DFT results

compound	symmetry	functional	remark	highest-frequency Γ mode without LO–TO splitting [cm⁻¹]
LaZrTaO₆	P4₂nm, no. 102	r2SCAN meta-GGA	without LO-TO splitting	811
TaNbAs₂O₁₀	Amm2, no. 38	r2SCAN meta-GGA	without LO-TO splitting	1011